Task: estimate the r²SCAN result for an O atom (bonded to 1 In and 2 Ga; 3.16 Å from the defect) at an O vacancy holding one H (charge -1; as H on metal; the missing O was bonded to 3 In and 1 Ga; nearest metals In at 2.1 Å, In at 2.3 Å, Ga at 2.4 Å, In at 2.6 Å and Ga at 3.7 Å) in amorphous InGaZnO4 (remark: not checked against measurements; a learned potential made the glass; metals trap two of the electrons, and in HSE06 such forms are almost never as stable as charge +1; without the cell's charged background, about 0.2 eV higher per unit of positive charge; with the core hole its sign may differ).
Answer: initial-state O 1s binding-energy shift (relative to its element's mean in the defect-free film) 0.18 eV and initial-state O 1s binding-energy shift (relative to the same atom without the defect) -0.12 eV